First-principles data

Q: What does HSE06 with spin–orbit coupling give for holes in HgF2 in Fm-3m?
A: The peak thermoelectric power factor per relaxation time at room temperature is 13 ×10¹⁰ W/(m K² s), the peak thermoelectric power factor per relaxation time at 600 K is 30 ×10¹⁰ W/(m K² s) and the peak thermoelectric power factor per relaxation time at 900 K is 34 ×10¹⁰ W/(m K² s).

Task: estimate the r2SCAN result for Cs2AgPbF6 in Fm-3m.
Answer: average phonon frequency ⟨ω⟩ 136 cm⁻¹, Debye temperature Θ_D based on the mean phonon frequency ⟨ω⟩ 262 K, largest frequency gap in the phonon band structure 0 cm⁻¹, zero-point energy correction 25.4 meV atom⁻¹ and c_v at 298 K 0.342 kJ/(kg K)